Task: estimate the PBEsol+SOC result for iron incorporated on the nickel sublattice (Fe_Ni) in nickel(II) stannate (R3c) (1/8 substitution) (remark: doubtful: the moment doesn't fit the electron count, so bands are partly filled on this k-mesh).
Answer: total magnetic moment per cell 2.209 μ_B, maximum spin magnetic moment on a single atom 3.567 μ_B and largest absolute orbital contribution to an atom's magnetic moment 0.263 μ_B

Q: What does DFT-r2SCAN give for antimony incorporated on the tin sublattice (Sb_Sn) in Co4Ga3Sn (R-3m) (1/4 substitution) (remark: doubtful)?
A: The total magnetic moment per cell is 10.25 μ_B.